Al3Hf in I4/mmm, 0.2 at.% excess Hf, D022 structure by PBEsol + transition-state theory with r²SCAN vibrations (remark: the same calculation in r2SCAN missed its lab check on diffusion in compounds; a lower path may exist) => E_a of the formula-unit net-transport diffusivity (not tracer) at 300 °C, ⊥ c 2.84 eV, log10 D of whole formula units (D in cm²/s, net transport, not tracer) at 100 °C, perpendicular to the c axis -41.9, log10 D of whole formula units (D in cm²/s, net transport, not tracer) at 300 °C, perpendicular to the c axis -28.6, log10 D of whole formula units (D in cm²/s, net transport, not tracer) at 400 °C, perpendicular to the c axis -24.8
molybdenum disilicide in I4/mmm, 0.2 at.% excess Si by PBEsol + transition-state theory with r²SCAN vibrations (remark: the same calculation in r2SCAN missed its lab check on diffusion in compounds; a lower path may exist; may not be converged with the cell's size) => activation energy for net-transport (non-tracer) diffusion of whole formula units along the c axis at 300 °C 6.43 eV, log10[D_f.u. (cm² s⁻¹)] for net mass transport, not tracer diffusion, at 100 °C, ∥ c -88.7, log10[D_f.u. (cm² s⁻¹)] for net mass transport, not tracer diffusion, at 300 °C, ∥ c -58.3, log10[D_f.u. (cm² s⁻¹)] for net mass transport, not tracer diffusion, at 400 °C, ∥ c -49.9